Q: What does r²SCAN+rVV10 give for wurtzite GaN(0001) sandwiched between short-circuited Re(0001) electrodes (8 cation planes thick, hcp Re strained to fit the film, abrupt single-domain model, at the interface that the polarization points toward) (remark: not checked against measurements; the film reconstructed here)?
A: The areal density of contacts from the film's Ga to the electrode's Re is 22.8 per nm², the shortest length of contacts from the film's Ga to the electrode's Re is 2.67 Å and the mean length of contacts from the film's Ga to the electrode's Re is 2.84 Å.